crystal & symmetry & method & remark & result \\
\hline
BaIn$_{2}$O$_{4}$ & Fd$\bar{3}$m, No. 227 & DFT-LDA & doubtful & m$_{h}$* (harmonic average over directions) 4.173 m₀ \\
TiTa2Mn3 & P4/mmm & optB88-vdW & doubtful: it includes the strain energy of another functional's geometry & formation energy -0.32 eV per atom \\